When ZrTiPt (P4/nmm) is calculated with EAM (force field), the mean atomic volume is 18.9 A^3/atom.

When CdHgZn2S4 (R3m) is calculated with PET-MAD-S 1.6+D3(BJ) (machine-learned potential), the bulk modulus B_0 is 67 GPa.